DFT results

[PBEsol] Ba2N (R-3m): lowest zone-centre optic mode frequency (negative when imaginary) = 60.75 cm^-1